the reaction MoOCl4* → MoOCl3* + Cl* on Si-terminated hexagonal MoSi2(10-11) by RPBE//rev-vdW-DF2 (remark: this method puts whole depositions too far uphill) → surface reaction energy ΔE, each adsorbate in its own cell -0.74 eV
4-layer stack of BN in Ab Ba Ac Ca stacking, anion positions in capital letters, lowest atomic plane first by optB86b-vdW (remark: not checked against measurements) → lattice parameter fixed to that of the isolated monolayer 2.510 angstrom, interlayer adhesion energy per interface 25.22 meV Å⁻², electrostatic potential difference (vacuum above minus vacuum below) 147.6 mV, 2D sheet polarization normal to the plane (positive toward the top) 1.307 pC/m
perovskite SrTiO<sub>3</sub> with 1 Ti replaced by Hf in a supercell of 4 formula units, pseudomorphic (110) layer, equibiaxial strain +2%, crystal symmetry P1 by PBEsol (remark: not checked against measurements; for one orientation of the dopants) → strain-induced energy change ΔE from the zero-stress state 37.9 meV per formula unit, mean biaxial stress (negative if compressive) 5.1 GPa
a free-standing (011) film of 3 cation layers cut from non-polar orthorhombic (Pbcn) Hf0.5Zr0.5O2, indexed on a 4.9 × 5.7 × 5.2 Å cell, Hf and Zr in alternate planes, bare by LDA on r2SCAN+rVV10 geometries (remark: not checked against measurements; it may have no barrier to the lower form; only metastable) → surface formation energy (mean of both faces) 1.95 J/m2, ΔE vs. bulk monoclinic (P21/c) 1746.6 meV per cation, size of the vacuum-level shift from one face to the other 0.41 eV